First-principles data

DD-r2SCAN + one-dimensional multiphonon theory with HSE06 coupling run on cubic yttrium oxide (Ia-3, #206), nitrogen replacing oxygen, net spin 1 μB at charge 0 and 0 μB at charge -1 (remark: the host also self-traps holes; from an extrapolated curve; other routes probably dominate; such values missed their lab check badly, and real capture can be far faster) finished: direct multiphonon capture cross-section at 300 K (hole capture at charge -1) = 1.1e-24 cm²
rev-vdW-DF2 run on bare silicon (001) surface with a 2×1 reconstruction, band of the rock of SnH3 bonded to Ge (2 modes per cell) at the reacting site after the step SnH4(g) → SnH3* + H* (at neighbouring atoms of two dimers in one row (bare Ge and bare Ge)), 2.4 nm² cell (remark: not checked against measurements; the product may have lower forms) finished: infrared intensity (per cell, field normal to the surface) = 0.9 km/mol
r2SCAN run on amorphous indium gallium zinc oxide with an atomic ratio of In:Ga:Zn = 1:3:6, Ga atom (bonded to 4 O; 3.95 Å from the defect) at interstitial H (charge -1; as H on metal; nearest metals Zn at 1.7 Å, Zn at 1.9 Å, Zn at 2.0 Å, Zn at 3.1 Å and Zn at 3.4 Å) (remark: such values missed their lab check; a learned potential made the glass; usually not the lowest form at this charge; includes a lasting rearrangement of the glass; the sign means little, as η is near 1) finished: quadrupole coupling C_Q of ⁷¹Ga = 13.6 MHz, field-gradient asymmetry η = 0.99
HSE06-D3(BJ)//r2SCAN+rVV10 run on bare amorphous Al2O3, etch step COF2(g) → COF (on 1 Al and 1 O) + F (on 1 Al), with the surface's O-Al parted (COF2 breaking its C-F bond), 1.11 nm² cell (remark: not checked against measurements; one patch of a glass that a learned potential made) finished: reaction energy (from the separated reactants to the product) = -1.73 eV